Computed values

| formula | case | theory | remark | isotropic ¹⁷⁷Hf hyperfine coupling a [MHz] | axial ¹⁷⁷Hf hyperfine coupling b (A∥ = a + 2b) [MHz] |
|---|---|---|---|---|---|
| m-HfO2 | (Zr_Hf + W_Hf) complex, charge 0, spin 1, about C1 symmetry, nucleus: Hf with 7 O at 2.04 to 2.25 Å, 3.41 Å from the atom with the most spin | DFT-HSE06 | hardly checked against measurements for such a metal; the isotropic part lacks core polarization | 8.39 | 0.29 |